We ran PBEsol on YAgSSe (P21) and found that its volume is 22 Å³ per atom.
When Zn4PbS4Te (R3m, #160) is calculated with r²SCAN+rVV10, the volume is 23 Å³ per atom.
When Li4CuNCl2 (Immm) is calculated with r²SCAN+rVV10, the volume is 15 Å³ per atom.
When Al3CuAs2Se2 (P-4m2, #115) is calculated with PBEsol, the volume is 22 Å³ per atom.